DFT results

Crystal; Symmetry; Case; Method; Remark; Energy of the lowest-lying plasmon mode for the most conducting or the mean polarization [eV]
Pd3ZnIn2; P-3m1; wavelength: 633, thickness: 10; PBEsol, for the best-conducting or the mean polarisation; above a zero of ε1 at 2.34 eV that is too damped to count; 11.97
tetragonal BaPd2Sb2; I4/mmm; -; r2SCAN, for the best-conducting or the mean polarisation; -; 11.37
tetragonal SrSnBi2; P4/mmm; -; r2SCAN+rVV10, for the best-conducting or the mean polarisation; -; 12.59
orthorhombic NaCu2S2; Pnnm; -; r2SCAN+rVV10, for the best-conducting or the mean polarisation; -; 2.07
cubic CaMgPd2; Fm-3m; wavelength: 633, thickness: 10; PBEsol, for the best-conducting or the mean polarisation; above a zero of ε1 at 4.12 eV that is too damped to count; 10.67
CaPd2In; Fm-3m; wavelength: 633, thickness: 10; PBE, for the best-conducting or the mean polarisation; -; 10.99
orthorhombic Sr2Pt2Cd; Immm; -; r2SCAN, for the best-conducting or the mean polarisation; -; 8.63
orthorhombic LiCu4As; Cmcm; -; r2SCAN+rVV10, for the best-conducting or the mean polarisation; -; 16.26
tetragonal Cs4PdGa5; I4mm; -; r2SCAN, for the best-conducting or the mean polarisation; -; 7.99
trigonal TiBCl; P-3m1; wavelength: 633, thickness: 10; PBEsol, for the best-conducting or the mean polarisation; -; 5.87
Li2In3; P4/m; -; r2SCAN, for the best-conducting or the mean polarisation; -; 11.47
tetragonal BaPd2P2; I4/mmm; wavelength: 633, thickness: 10; r2SCAN, for the best-conducting or the mean polarisation; above a zero of ε1 at 1.81 eV that is too damped to count; 12.32
CrB-type strontium monosilicide; Cmcm; -; r2SCAN, for the best-conducting or the mean polarisation; -; 12.18
MoAlB MAB phase; -; -; r2SCAN, for the best-conducting or the mean polarisation; -; 23.04
rhombohedral Sc2In6SnC; R-3m; -; r2SCAN, for the best-conducting or the mean polarisation; -; 11.99
hexagonal Li3Pd2Pt; P-6m2; wavelength: 633, thickness: 10; r2SCAN, for the best-conducting or the mean polarisation; -; 8.06